Simulation summary

Q: What does GGA-PBEsol give for TaMo [R-3m] (+3% equibiaxial strain in (0001)) (remark: doubtful)?
A: The E_strain is 29.37 meV atom⁻¹.

Task: estimate the MACE-MPA-0 (machine-learned potential) result for Pb2TiSnO6 [Fm-3m] (uniaxial strain ε = +1% along [110]).
Answer: E_strain -0.182 meV atom⁻¹ and uniaxial stress σ (positive in tension) 0.547 GPa

Q: What does GFN1-xTB (tight binding) give for Ga2AlAs3 [P3m1] (-1.6% equibiaxial strain in (10-10))?
A: The E_strain is 4.184 meV atom⁻¹ and the mean in-plane stress σ∥ (positive = tensile) is -1.844 GPa.

Q: What does CHGNet 0.3.0 (machine-learned potential) give for CdZnO2 [Cm] (+1.5% biaxial strain in the (001) plane, other dimensions held)?
A: The E_strain is 4.225 meV atom⁻¹ and the mean in-plane stress σ∥ (positive = tensile) is 3.035 GPa.

Q: What does rigid-ion Morse (force field) give for SnGeO4 [Cmmm] (uniaxial strain ε = +3% along [001])?
A: The E_strain is 10.35 meV atom⁻¹ and the uniaxial stress σ (positive in tension) is 10.21 GPa.

Task: estimate the PET-OMAD-S (machine-learned potential) result for beta-cristobalite SiO2 [I-42d] ((001)-plane biaxial strain: +1%, cell clamped out of plane).
Answer: E_strain 0.419 meV atom⁻¹ and mean in-plane stress σ∥ (positive = tensile) 0.451 GPa

Task: estimate the r²SCAN result for B4P2AsSb [Pmm2] (-1% uniaxial strain along [001]).
Answer: E_strain 1.187 meV atom⁻¹ and uniaxial stress σ (positive in tension) -2.687 GPa

Q: What does SevenNet-l3i5 (machine-learned potential) give for Ni4SiGe3 [Pm] (-1.5% biaxial strain in the (010) plane)?
A: The E_strain is 1.990 meV atom⁻¹ and the mean in-plane stress σ∥ (positive = tensile) is -1.665 GPa.